First-principles data

Crystal, System, Functional, Remark, Result
"homogeneous gas-phase reaction of the Nb(N(CH3)2)5 precursor with SiH4 (silylated product Nb(N(CH3)2)4(SiH3), byproduct HN(CH3)2)", -, transition-state theory with Eckart tunneling on ωB97M-V//ωB97X-D3(BJ), not checked against measurements, log₁₀ of the rate coefficient in cm³ molecule⁻¹ s⁻¹ at 100 °C in the high-pressure limit -31.7; log₁₀ of the rate coefficient in cm³ molecule⁻¹ s⁻¹ at 200 °C in the high-pressure limit -28.0; log₁₀ of the rate coefficient in cm³ molecule⁻¹ s⁻¹ at 300 °C in the high-pressure limit -25.5; log₁₀ of the rate coefficient in cm³ molecule⁻¹ s⁻¹ at 400 °C in the high-pressure limit -23.7
the gas-phase oxidative addition MoCp2 + SiH2Cl2 → Mo(SiH2Cl)Cp2Cl, -, transition-state theory with Eckart tunneling on PW6B95-D3(BJ)//ωB97X-D3(BJ), "the same calculation in ωB97M-V missed its lab check on rates; needs a change of spin, so may be far slower; overstated, as the saddle lies below the reactants; may be far slower at low pressure", log10 of the HPL rate coefficient (cm³ molecule⁻¹ s⁻¹) on the triplet PES at 100 °C -13.4; log10 of the HPL rate coefficient (cm³ molecule⁻¹ s⁻¹) on the triplet PES at 200 °C -13.8; log10 of the HPL rate coefficient (cm³ molecule⁻¹ s⁻¹) on the triplet PES at 300 °C -13.9; log10 of the HPL rate coefficient (cm³ molecule⁻¹ s⁻¹) on the triplet PES at 400 °C -14.0
gas-phase silylation Cu(P(CH3)3)Cp + SiH4 → Cu(P(CH3)3)(SiH3) + CpH, -, transition-state theory with Eckart tunneling on ωB97M-V//ωB97X-D3(BJ), not checked against measurements, log₁₀ of the rate coefficient in cm³ molecule⁻¹ s⁻¹ at 100 °C in the high-pressure limit -30.8; log₁₀ of the rate coefficient in cm³ molecule⁻¹ s⁻¹ at 200 °C in the high-pressure limit -27.2; log₁₀ of the rate coefficient in cm³ molecule⁻¹ s⁻¹ at 300 °C in the high-pressure limit -24.8; log₁₀ of the rate coefficient in cm³ molecule⁻¹ s⁻¹ at 400 °C in the high-pressure limit -23.0
protonolysis reaction TiF4(g) + HI(g) → TiF3I(g) + HF(g), -, transition-state theory with Eckart tunneling on ωB97M-V//ωB97X-D3(BJ), this method missed its lab check on rates, log₁₀ of the rate coefficient in cm³ molecule⁻¹ s⁻¹ at 100 °C in the high-pressure limit -22.6; log₁₀ of the rate coefficient in cm³ molecule⁻¹ s⁻¹ at 200 °C in the high-pressure limit -20.5; log₁₀ of the rate coefficient in cm³ molecule⁻¹ s⁻¹ at 300 °C in the high-pressure limit -19.1; log₁₀ of the rate coefficient in cm³ molecule⁻¹ s⁻¹ at 400 °C in the high-pressure limit -18.1
gas-phase reaction of WF6 with Al(N(CH3)2)3 giving W(N(CH3)2)F5 and Al(N(CH3)2)2F by ligand exchange, -, transition-state theory with Eckart tunneling on r2SCAN-D4//ωB97X-D3(BJ), "not checked against measurements; overstated, as the saddle lies below the reactants", log₁₀ of the rate coefficient in cm³ molecule⁻¹ s⁻¹ at 100 °C in the high-pressure limit -12.7; log₁₀ of the rate coefficient in cm³ molecule⁻¹ s⁻¹ at 200 °C in the high-pressure limit -13.2; log₁₀ of the rate coefficient in cm³ molecule⁻¹ s⁻¹ at 300 °C in the high-pressure limit -13.4; log₁₀ of the rate coefficient in cm³ molecule⁻¹ s⁻¹ at 400 °C in the high-pressure limit -13.6
metathesis reaction GaF3 + BH3 → GaHF2 + BH2F in the gas phase, -, transition-state theory with Eckart tunneling on ωB97M-V//ωB97X-D3(BJ), "not checked against measurements; in ωB97M-V at 300 °C it's limited by collisions, so only an upper bound; overstated, as the saddle lies below the reactants", log₁₀ of the rate coefficient in cm³ molecule⁻¹ s⁻¹ at 100 °C in the high-pressure limit -9.2; log₁₀ of the rate coefficient in cm³ molecule⁻¹ s⁻¹ at 200 °C in the high-pressure limit -9.2; log₁₀ of the rate coefficient in cm³ molecule⁻¹ s⁻¹ at 300 °C in the high-pressure limit -9.1; log₁₀ of the rate coefficient in cm³ molecule⁻¹ s⁻¹ at 400 °C in the high-pressure limit -9.1
gas-phase reaction HfCl4 + Si(OH)(OSiH3)3 → Hf(OSi(OSiH3)3)Cl3 + HCl, second reactant: a molecular model of a lone silanol; surface modeled: silica, transition-state theory with Eckart tunneling on r2SCAN-D4//ωB97X-D3(BJ), "not checked against measurements; another of the model's groups binds in the highest saddle, which may lie too low; overstated, as the saddle lies below the reactants", log₁₀ of the rate coefficient in cm³ molecule⁻¹ s⁻¹ at 100 °C in the high-pressure limit -14.4; log₁₀ of the rate coefficient in cm³ molecule⁻¹ s⁻¹ at 200 °C in the high-pressure limit -14.9; log₁₀ of the rate coefficient in cm³ molecule⁻¹ s⁻¹ at 300 °C in the high-pressure limit -15.2; log₁₀ of the rate coefficient in cm³ molecule⁻¹ s⁻¹ at 400 °C in the high-pressure limit -15.4
the gas-phase oxidative addition PtCl2(CO) + NH3 → PtH(NH2)Cl2(CO), -, transition-state theory with Eckart tunneling on r2SCAN-D4//ωB97X-D3(BJ), the same calculation in ωB97M-V missed its lab check on rates; may be far slower at low pressure; the pair may be trapped as a complex, log₁₀ of the rate coefficient in cm³ molecule⁻¹ s⁻¹ at 100 °C in the high-pressure limit -17.9; log₁₀ of the rate coefficient in cm³ molecule⁻¹ s⁻¹ at 200 °C in the high-pressure limit -17.0; log₁₀ of the rate coefficient in cm³ molecule⁻¹ s⁻¹ at 300 °C in the high-pressure limit -16.4; log₁₀ of the rate coefficient in cm³ molecule⁻¹ s⁻¹ at 400 °C in the high-pressure limit -15.9
gas-phase abstraction Ru(chd)(CO)3 + CH3 → Ru(cyclo[CH2CHCHCHCHCH])(CO)3 + CH4, "chd: 1,3-cyclohexadiene", transition-state theory with Eckart tunneling on PW6B95-D3(BJ)//ωB97X-D3(BJ), not checked against measurements, log₁₀ of the rate coefficient in cm³ molecule⁻¹ s⁻¹ at 100 °C in the high-pressure limit -15.7; log₁₀ of the rate coefficient in cm³ molecule⁻¹ s⁻¹ at 200 °C in the high-pressure limit -15.2; log₁₀ of the rate coefficient in cm³ molecule⁻¹ s⁻¹ at 300 °C in the high-pressure limit -14.8; log₁₀ of the rate coefficient in cm³ molecule⁻¹ s⁻¹ at 400 °C in the high-pressure limit -14.5
reaction TaBr5(g) + SiH3N(CH3)2(g) → Ta(N(CH3)2)Br4(g) + SiH3Br(g) (ligand exchange), -, transition-state theory with Eckart tunneling on PW6B95-D3(BJ)//ωB97X-D3(BJ), not checked against measurements, log₁₀ of the rate coefficient in cm³ molecule⁻¹ s⁻¹ at 100 °C in the high-pressure limit -18.6; log₁₀ of the rate coefficient in cm³ molecule⁻¹ s⁻¹ at 200 °C in the high-pressure limit -18.2; log₁₀ of the rate coefficient in cm³ molecule⁻¹ s⁻¹ at 300 °C in the high-pressure limit -17.8; log₁₀ of the rate coefficient in cm³ molecule⁻¹ s⁻¹ at 400 °C in the high-pressure limit -17.6
the gas-phase silylation Hf(CH3O)4 + Si2H6 → Hf(CH3O)3(SiH3) + SiH3OCH3, -, transition-state theory with Eckart tunneling on PBE0-D3(BJ)//ωB97X-D3(BJ), not checked against measurements, log₁₀ of the rate coefficient in cm³ molecule⁻¹ s⁻¹ at 100 °C in the high-pressure limit -26.2; log₁₀ of the rate coefficient in cm³ molecule⁻¹ s⁻¹ at 200 °C in the high-pressure limit -23.7; log₁₀ of the rate coefficient in cm³ molecule⁻¹ s⁻¹ at 300 °C in the high-pressure limit -22.1; log₁₀ of the rate coefficient in cm³ molecule⁻¹ s⁻¹ at 400 °C in the high-pressure limit -20.9
gas-phase reaction between SnCl4 and SiH3 yielding SnCl3 and SiH3Cl by abstraction, -, transition-state theory with Eckart tunneling on PBE0-D3(BJ)//ωB97X-D3(BJ), "overstated, as the saddle lies below the reactants", log₁₀ of the rate coefficient in cm³ molecule⁻¹ s⁻¹ at 100 °C in the high-pressure limit -12.6; log₁₀ of the rate coefficient in cm³ molecule⁻¹ s⁻¹ at 200 °C in the high-pressure limit -12.7; log₁₀ of the rate coefficient in cm³ molecule⁻¹ s⁻¹ at 300 °C in the high-pressure limit -12.7; log₁₀ of the rate coefficient in cm³ molecule⁻¹ s⁻¹ at 400 °C in the high-pressure limit -12.7
gas-phase addition reaction of OsO4 with H2 giving OsO2(OH)2, -, transition-state theory with Eckart tunneling on r2SCAN-D4//ωB97X-D3(BJ), not checked against measurements; may be far slower at low pressure, log₁₀ of the rate coefficient in cm³ molecule⁻¹ s⁻¹ at 100 °C in the high-pressure limit -24.7; log₁₀ of the rate coefficient in cm³ molecule⁻¹ s⁻¹ at 200 °C in the high-pressure limit -22.0; log₁₀ of the rate coefficient in cm³ molecule⁻¹ s⁻¹ at 300 °C in the high-pressure limit -20.2; log₁₀ of the rate coefficient in cm³ molecule⁻¹ s⁻¹ at 400 °C in the high-pressure limit -19.0
the gas-phase silylation Sn(CH3)4 + SiH4 → Sn(SiH3)(CH3)3 + CH4, -, transition-state theory with Eckart tunneling on PBE0-D3(BJ)//ωB97X-D3(BJ), not checked against measurements, log₁₀ of the rate coefficient in cm³ molecule⁻¹ s⁻¹ at 100 °C in the high-pressure limit -46.3; log₁₀ of the rate coefficient in cm³ molecule⁻¹ s⁻¹ at 200 °C in the high-pressure limit -39.2; log₁₀ of the rate coefficient in cm³ molecule⁻¹ s⁻¹ at 300 °C in the high-pressure limit -34.4; log₁₀ of the rate coefficient in cm³ molecule⁻¹ s⁻¹ at 400 °C in the high-pressure limit -31.0
gas-phase ligand exchange SiH3N(CH3)2 + SiH3N(CH3)2 → SiH2(N(CH3)2)2 + SiH4, -, transition-state theory with Eckart tunneling on PBE0-D3(BJ)//ωB97X-D3(BJ), not checked against measurements, log₁₀ of the rate coefficient in cm³ molecule⁻¹ s⁻¹ at 100 °C in the high-pressure limit -25.2; log₁₀ of the rate coefficient in cm³ molecule⁻¹ s⁻¹ at 200 °C in the high-pressure limit -23.3; log₁₀ of the rate coefficient in cm³ molecule⁻¹ s⁻¹ at 300 °C in the high-pressure limit -22.1; log₁₀ of the rate coefficient in cm³ molecule⁻¹ s⁻¹ at 400 °C in the high-pressure limit -21.2
gas-phase silylation reaction Nb(CH3)3Cl2 + SiH4 → Nb(SiH3)(CH3)2Cl2 + CH4, -, transition-state theory with Eckart tunneling on PW6B95-D3(BJ)//ωB97X-D3(BJ), not checked against measurements, log₁₀ of the rate coefficient in cm³ molecule⁻¹ s⁻¹ at 100 °C in the high-pressure limit -28.2; log₁₀ of the rate coefficient in cm³ molecule⁻¹ s⁻¹ at 200 °C in the high-pressure limit -25.1; log₁₀ of the rate coefficient in cm³ molecule⁻¹ s⁻¹ at 300 °C in the high-pressure limit -23.0; log₁₀ of the rate coefficient in cm³ molecule⁻¹ s⁻¹ at 400 °C in the high-pressure limit -21.5
gas-phase reaction HF + cyclo[OSiH2OSiH2OSiH2OSiH2] → HOSiH2OSiH2OSiH2OSiH2F, second reactant: a molecular model of a siloxane ring of four Si; surface modeled: silica, transition-state theory with Eckart tunneling on CCSD(T)//ωB97X-D3(BJ), not checked against measurements, log₁₀ of the rate coefficient in cm³ molecule⁻¹ s⁻¹ at 100 °C in the high-pressure limit -24.5; log₁₀ of the rate coefficient in cm³ molecule⁻¹ s⁻¹ at 200 °C in the high-pressure limit -22.0; log₁₀ of the rate coefficient in cm³ molecule⁻¹ s⁻¹ at 300 °C in the high-pressure limit -20.4; log₁₀ of the rate coefficient in cm³ molecule⁻¹ s⁻¹ at 400 °C in the high-pressure limit -19.3
protonolysis reaction SiH2Cl2(g) + HCOOH(g) → SiHCl2OCHO(g) + H2(g), -, transition-state theory with Eckart tunneling on PBE0-D3(BJ)//ωB97X-D3(BJ), the same calculation in ωB97M-V missed its lab check on rates, log₁₀ of the rate coefficient in cm³ molecule⁻¹ s⁻¹ at 100 °C in the high-pressure limit -25.6; log₁₀ of the rate coefficient in cm³ molecule⁻¹ s⁻¹ at 200 °C in the high-pressure limit -23.3; log₁₀ of the rate coefficient in cm³ molecule⁻¹ s⁻¹ at 300 °C in the high-pressure limit -21.8; log₁₀ of the rate coefficient in cm³ molecule⁻¹ s⁻¹ at 400 °C in the high-pressure limit -20.8
metathesis reaction VOCl3 + Al(CH3)3 → VO(CH3)Cl2 + Al(CH3)2Cl in the gas phase, -, transition-state theory with Eckart tunneling on ωB97M-V//ωB97X-D3(BJ), "not checked against measurements; overstated, as the saddle lies below the reactants", log₁₀ of the rate coefficient in cm³ molecule⁻¹ s⁻¹ at 100 °C in the high-pressure limit -12.2; log₁₀ of the rate coefficient in cm³ molecule⁻¹ s⁻¹ at 200 °C in the high-pressure limit -12.9; log₁₀ of the rate coefficient in cm³ molecule⁻¹ s⁻¹ at 300 °C in the high-pressure limit -13.3; log₁₀ of the rate coefficient in cm³ molecule⁻¹ s⁻¹ at 400 °C in the high-pressure limit -13.6
the gas-phase reaction Si(OCH3)3(CH2CH2CH3) + Si(NH2)4 → Si(NH2)3(NHSi(OCH3)2(CH2CH2CH3)) + CH3OH, second reactant: a molecular model of an amino group; surface modeled: silicon nitride, transition-state theory with Eckart tunneling on PW6B95-D3(BJ)//ωB97X-D3(BJ), not checked against measurements, log₁₀ of the rate coefficient in cm³ molecule⁻¹ s⁻¹ at 100 °C in the high-pressure limit -31.5; log₁₀ of the rate coefficient in cm³ molecule⁻¹ s⁻¹ at 200 °C in the high-pressure limit -28.3; log₁₀ of the rate coefficient in cm³ molecule⁻¹ s⁻¹ at 300 °C in the high-pressure limit -26.3; log₁₀ of the rate coefficient in cm³ molecule⁻¹ s⁻¹ at 400 °C in the high-pressure limit -24.7
gas-phase silylation reaction RhCl(PF3)2 + Si2H6 → Rh(SiH3)(PF3)2 + SiH3Cl, -, transition-state theory with Eckart tunneling on PBE0-D3(BJ)//ωB97X-D3(BJ), "not checked against measurements; in ωB97M-V at 300 °C it's limited by collisions, so only an upper bound; a far lower saddle may exist; overstated, as the saddle lies below the reactants", log₁₀ of the rate coefficient in cm³ molecule⁻¹ s⁻¹ at 100 °C in the high-pressure limit -9.5; log₁₀ of the rate coefficient in cm³ molecule⁻¹ s⁻¹ at 200 °C in the high-pressure limit -9.5; log₁₀ of the rate coefficient in cm³ molecule⁻¹ s⁻¹ at 300 °C in the high-pressure limit -9.4; log₁₀ of the rate coefficient in cm³ molecule⁻¹ s⁻¹ at 400 °C in the high-pressure limit -9.4
gas-phase silylation ScCp3 + SiH4 → Sc(SiH3)Cp2 + CpH, -, transition-state theory with Eckart tunneling on ωB97M-V//ωB97X-D3(BJ), not checked against measurements, log₁₀ of the rate coefficient in cm³ molecule⁻¹ s⁻¹ at 100 °C in the high-pressure limit -29.4; log₁₀ of the rate coefficient in cm³ molecule⁻¹ s⁻¹ at 200 °C in the high-pressure limit -26.0; log₁₀ of the rate coefficient in cm³ molecule⁻¹ s⁻¹ at 300 °C in the high-pressure limit -23.7; log₁₀ of the rate coefficient in cm³ molecule⁻¹ s⁻¹ at 400 °C in the high-pressure limit -22.1
gas-phase abstraction Ir(acac)(cod) + H → Ir(CH3C(O)CHC(CH2)O)(cod) + H2, "acac: acetylacetonate, cod: 1,5-cyclooctadiene", transition-state theory with Eckart tunneling on PW6B95-D3(BJ)//ωB97X-D3(BJ), not checked against measurements, log₁₀ of the rate coefficient in cm³ molecule⁻¹ s⁻¹ at 100 °C in the high-pressure limit -13.3; log₁₀ of the rate coefficient in cm³ molecule⁻¹ s⁻¹ at 200 °C in the high-pressure limit -12.8; log₁₀ of the rate coefficient in cm³ molecule⁻¹ s⁻¹ at 300 °C in the high-pressure limit -12.4; log₁₀ of the rate coefficient in cm³ molecule⁻¹ s⁻¹ at 400 °C in the high-pressure limit -12.1
gas-phase oxidative addition Rh(C2H4)(acac) + NH3 → RhH(C2H4)(acac)(NH2), acac: acetylacetonate, transition-state theory with Eckart tunneling on PBE0-D3(BJ)//ωB97X-D3(BJ), the same calculation in ωB97M-V missed its lab check on rates; may be far slower at low pressure; the pair may be trapped as a complex, log₁₀ of the rate coefficient in cm³ molecule⁻¹ s⁻¹ at 100 °C in the high-pressure limit -14.4; log₁₀ of the rate coefficient in cm³ molecule⁻¹ s⁻¹ at 200 °C in the high-pressure limit -14.2; log₁₀ of the rate coefficient in cm³ molecule⁻¹ s⁻¹ at 300 °C in the high-pressure limit -14.1; log₁₀ of the rate coefficient in cm³ molecule⁻¹ s⁻¹ at 400 °C in the high-pressure limit -13.9
the gas-phase ligand exchange AlH(CH3)2 + Si2H6 → AlH2(CH3) + CH3SiH2SiH3, -, transition-state theory with Eckart tunneling on ωB97M-V//ωB97X-D3(BJ), not checked against measurements, log₁₀ of the rate coefficient in cm³ molecule⁻¹ s⁻¹ at 100 °C in the high-pressure limit -28.0; log₁₀ of the rate coefficient in cm³ molecule⁻¹ s⁻¹ at 200 °C in the high-pressure limit -25.2; log₁₀ of the rate coefficient in cm³ molecule⁻¹ s⁻¹ at 300 °C in the high-pressure limit -23.4; log₁₀ of the rate coefficient in cm³ molecule⁻¹ s⁻¹ at 400 °C in the high-pressure limit -22.0
protonolysis reaction Rh(CH2CHCH2)3(g) + N2H4(g) → Rh(CH2CHCH2)2(NH2NH)(g) + CH3CHCH2(g), -, transition-state theory with Eckart tunneling on PW6B95-D3(BJ)//ωB97X-D3(BJ), the same calculation in ωB97M-V missed its lab check on rates, log₁₀ of the rate coefficient in cm³ molecule⁻¹ s⁻¹ at 100 °C in the high-pressure limit -24.6; log₁₀ of the rate coefficient in cm³ molecule⁻¹ s⁻¹ at 200 °C in the high-pressure limit -22.7; log₁₀ of the rate coefficient in cm³ molecule⁻¹ s⁻¹ at 300 °C in the high-pressure limit -21.3; log₁₀ of the rate coefficient in cm³ molecule⁻¹ s⁻¹ at 400 °C in the high-pressure limit -20.3
oxidative addition reaction Ir(acac)(CO)2 + SiH2Cl2 → IrH(SiHCl2)(acac)(CO)2 in the gas phase, acac: acetylacetonate, transition-state theory with Eckart tunneling on PW6B95-D3(BJ)//ωB97X-D3(BJ), the same calculation in ωB97M-V missed its lab check on rates; may be far slower at low pressure, log₁₀ of the rate coefficient in cm³ molecule⁻¹ s⁻¹ at 100 °C in the high-pressure limit -22.6; log₁₀ of the rate coefficient in cm³ molecule⁻¹ s⁻¹ at 200 °C in the high-pressure limit -21.1; log₁₀ of the rate coefficient in cm³ molecule⁻¹ s⁻¹ at 300 °C in the high-pressure limit -20.0; log₁₀ of the rate coefficient in cm³ molecule⁻¹ s⁻¹ at 400 °C in the high-pressure limit -19.3
the gas-phase reaction NH3 + Si(CH3)(OSiH3)3 → CH4 + Si(NH2)(OSiH3)3, second reactant: a molecular model of a methyl; surface modeled: a low-k organosilicate, transition-state theory with Eckart tunneling on ωB97M-V//ωB97X-D3(BJ), not checked against measurements, log₁₀ of the rate coefficient in cm³ molecule⁻¹ s⁻¹ at 100 °C in the high-pressure limit -42.2; log₁₀ of the rate coefficient in cm³ molecule⁻¹ s⁻¹ at 200 °C in the high-pressure limit -36.2; log₁₀ of the rate coefficient in cm³ molecule⁻¹ s⁻¹ at 300 °C in the high-pressure limit -32.2; log₁₀ of the rate coefficient in cm³ molecule⁻¹ s⁻¹ at 400 °C in the high-pressure limit -29.3
the gas-phase reaction NH3 + cyclo[OSiH2OSiH2OSiH2OSiH2] → NH2SiH2OSiH2OSiH2OSiH2OH, second reactant: a molecular model of a siloxane ring of four Si; surface modeled: silica, transition-state theory with Eckart tunneling on ωB97M-V//ωB97X-D3(BJ), not checked against measurements, log₁₀ of the rate coefficient in cm³ molecule⁻¹ s⁻¹ at 100 °C in the high-pressure limit -31.0; log₁₀ of the rate coefficient in cm³ molecule⁻¹ s⁻¹ at 200 °C in the high-pressure limit -27.3; log₁₀ of the rate coefficient in cm³ molecule⁻¹ s⁻¹ at 300 °C in the high-pressure limit -24.9; log₁₀ of the rate coefficient in cm³ molecule⁻¹ s⁻¹ at 400 °C in the high-pressure limit -23.1
gas-phase reaction MoOF4 + Si(NH2)(OSiH3)3 → Mo(NHSi(OSiH3)3)(OH)F4, second reactant: a molecular model of an amino group on oxide; surface modeled: silicon oxynitride, transition-state theory with Eckart tunneling on PW6B95-D3(BJ)//ωB97X-D3(BJ), not checked against measurements, log₁₀ of the rate coefficient in cm³ molecule⁻¹ s⁻¹ at 100 °C in the high-pressure limit -34.5; log₁₀ of the rate coefficient in cm³ molecule⁻¹ s⁻¹ at 200 °C in the high-pressure limit -30.9; log₁₀ of the rate coefficient in cm³ molecule⁻¹ s⁻¹ at 300 °C in the high-pressure limit -28.5; log₁₀ of the rate coefficient in cm³ molecule⁻¹ s⁻¹ at 400 °C in the high-pressure limit -26.7
the gas-phase protolysis Ir(EtCp)(chd) + HCl → Ir(chd)Cl + EtCpH, "EtCpH: 1-ethylcyclopentadiene, chd: 1,3-cyclohexadiene", transition-state theory with Eckart tunneling on PBE0-D3(BJ)//ωB97X-D3(BJ), the same calculation in ωB97M-V missed its lab check on rates, log₁₀ of the rate coefficient in cm³ molecule⁻¹ s⁻¹ at 100 °C in the high-pressure limit -28.3; log₁₀ of the rate coefficient in cm³ molecule⁻¹ s⁻¹ at 200 °C in the high-pressure limit -25.1; log₁₀ of the rate coefficient in cm³ molecule⁻¹ s⁻¹ at 300 °C in the high-pressure limit -23.1; log₁₀ of the rate coefficient in cm³ molecule⁻¹ s⁻¹ at 400 °C in the high-pressure limit -21.6
the gas-phase ligand exchange TaI5 + SiH3N(CH3)2 → Ta(N(CH3)2)I4 + SiH3I, -, transition-state theory with Eckart tunneling on r2SCAN-D4//ωB97X-D3(BJ), not checked against measurements, log₁₀ of the rate coefficient in cm³ molecule⁻¹ s⁻¹ at 100 °C in the high-pressure limit -24.4; log₁₀ of the rate coefficient in cm³ molecule⁻¹ s⁻¹ at 200 °C in the high-pressure limit -22.7; log₁₀ of the rate coefficient in cm³ molecule⁻¹ s⁻¹ at 300 °C in the high-pressure limit -21.6; log₁₀ of the rate coefficient in cm³ molecule⁻¹ s⁻¹ at 400 °C in the high-pressure limit -20.8